DFT results

[r2SCAN] Li2SrPbV2O8 in Pc: net spin moment = 0.00 Bohr magnetons per atom
[r2SCAN] MgCd2As2 in I41/acd: net spin moment = 0.00 Bohr magnetons per atom
[r2SCAN] Sc2MgZrB4N2 in R-3m: net spin moment = 0.00 Bohr magnetons per atom
[r2SCAN+rVV10] NaAgZnSiS4 in Pc: net spin moment = 0.00 Bohr magnetons per atom
[r2SCAN+rVV10] Sr2ErNbO6 in P21/c (remark: 4f moments left out): net spin moment = 0.00 Bohr magnetons per atom
[r2SCAN+rVV10] Li3Se4 in P1: net spin moment = 0.00 Bohr magnetons per atom
[r2SCAN] SnIF in P21: net spin moment = 0.00 Bohr magnetons per atom
[r2SCAN] Rb2Mo3O9(SeO3) in R3m: net spin moment = 0.00 Bohr magnetons per atom